Calculated properties

HgNi2S3 (space group P-3m1)
functional: DFT (r2SCAN)
G: 28 GPa
Young's modulus: 73 GPa

monoclinic MnNi$_3$Ge$_2$ (space group P2$_1$/m)
functional: DFT (r2SCAN)
G: 38 GPa
Young's modulus: 104 GPa

trigonal MgZn$_4$Se$_5$ (space group P3m1)
functional: DFT (r2SCAN)
G: 26 GPa
Young's modulus: 68 GPa

monoclinic Lu$_2$MoO$_6$ (space group C2/c)
functional: DFT (r2SCAN)
G: 58 GPa
Young's modulus: 152 GPa